Calculated properties

In4AlSb5 (space group I-4m2), (100) surface, 6.9 Å film; r2SCAN; ionisation energy: 4.84 eV
tetragonal CrSnO$_4$ (space group I$\bar{4}$m2, tetragonal), (1 0 0) face, 7.6 Å thick film; PBEsol; ionisation energy: 5.27 eV
tetragonal Sr$_4$Bi$_2$O (space group I4mm, tetragonal), (1 0 0) face, 9.9 Å thick film; r2SCAN; ionisation energy: 2.73 eV
tetragonal CsNa$_2$TaS$_4$ (space group I$\bar{4}$2m, tetragonal), (1 0 0) face, 14.4 Å thick film; LDA; ionisation energy: 6.05 eV
rhombohedral VSe$_2$H (space group R3m, rhombohedral), sheet, 2-layer slab; HSE06+D3(BJ); ionisation energy: 5.81 eV
CaAlSiH (space group P3m1), (11-20) surface, 10.3 Å film; AM05; ionisation energy: 4.03 eV
rhombohedral Ba$_2$SeTe (space group R$\bar{3}$m, rhombohedral), (11$\bar{2}$0) face, 19.0 Å thick film; PBEsol+D3; ionisation energy: 3.67 eV
NbVO5 (space group P4/nmm), (100) surface, 13.5 Å film; optPBE-vdW; ionisation energy: 7.74 eV
trigonal Rb$_2$NaRhCl$_6$ (space group P$\bar{3}$m1, trigonal), (11$\bar{2}$0) face, 10.4 Å thick film; LDA; ionisation energy: 5.84 eV
monoclinic Cs$_2$BaSn$_2$S$_4$ (space group C2/m, monoclinic), (0 1 0) face, 6.2 Å thick film; r2SCAN; ionisation energy: 4.36 eV
trigonal CsK$_2$At$_3$ (space group P$\bar{3}$m1, trigonal), (10$\bar{1}$0) face, 13.5 Å thick film; PBEsol; ionisation energy: 4.46 eV
Cr2MnZnF8 (space group C2/m), (100) surface, 10.2 Å film; HSE06 (remark: not the ground state); ionisation energy: 3.70 eV